DFT results

## triclinic Ga2MnS3O (P1)
r2SCAN results
formation enthalpy: -1.2 eV/atom

## tetragonal SnHgAgCuSe4 (I-4)
WC results
remark: doubtful: it includes the strain energy of another functional's geometry
formation enthalpy: -0.2 eV/atom

## MgCdZn2Te2S2 (Cm)
optPBE-vdW results
formation enthalpy: -0.8 eV/atom

## monoclinic W3Si2Ge4 (C2)
SevenNet-0 (machine-learned potential) results
formation enthalpy: -0.1 eV/atom

## tetragonal V2CO (I41/amd)
PBEsol results
formation enthalpy: -1.2 eV/atom

## tetragonal NiFeP (P4/nmm)
rev-vdW-DF2 results
formation enthalpy: -0.5 eV/atom

## tetragonal AuKGe2 (P4/mmm)
r2SCAN results
formation enthalpy: 0.3 eV/atom

## LaAlSn (P-6m2)
LDA results
formation enthalpy: -0.6 eV/atom

## CaCAs2 (R-3m)
PBEsol results
formation enthalpy: 0.3 eV/atom

## hexagonal Hf2TiB6 (P6/mmm)
PET-OMat-S (machine-learned potential) results
formation enthalpy: -1.0 eV/atom

## tetragonal InIr2Sr2Si (P4mm)
PBEsol results
formation enthalpy: -0.5 eV/atom

## rhombohedral InLuKCsCl6 (R3)
r²SCAN+D3(BJ) results
remark: doubtful: it includes the strain energy of another functional's geometry
formation enthalpy: -2.2 eV/atom

## RuPtNiSi3 (R3m)
r²SCAN+rVV10 results
formation enthalpy: -0.3 eV/atom

## IrRu (R-3m)
RPA@r²SCAN results
formation enthalpy: 0.0 eV/atom

## monoclinic Cr2Se3S (Cm)
LDA results
remark: doubtful: it includes the strain energy of another functional's geometry
formation enthalpy: -0.5 eV/atom

## tetragonal In3ZnRh4V4 (I4mm)
PBEsol results
formation enthalpy: -0.3 eV/atom

## CoIrGe2 (Pmn21)
PBEsol results
formation enthalpy: -0.3 eV/atom

## rhombohedral ZnCd6Te7 (R3m)
r2SCAN results
formation enthalpy: -0.6 eV/atom

## monoclinic In3Sc2YS6 (C2/m)
MACE-MPA-0 (machine-learned potential) results
formation enthalpy: -1.3 eV/atom

## orthorhombic Al5N2P3 (Imm2)
WC results
formation enthalpy: -0.8 eV/atom

## tetragonal Y3O4I (P4/mmm)
LAK results
remark: doubtful: it includes the strain energy of another functional's geometry
formation enthalpy: -3.5 eV/atom

## cubic SnGaNi (F-43m)
HSE06 results
remark: doubtful: it includes the strain energy of another functional's geometry
formation enthalpy: -0.3 eV/atom

## tetragonal AuMoHf2 (P4/mmm)
mBEEF results
formation enthalpy: -0.5 eV/atom

## cubic Pd7Co (Fm-3m)
HSE06 results
formation enthalpy: -0.2 eV/atom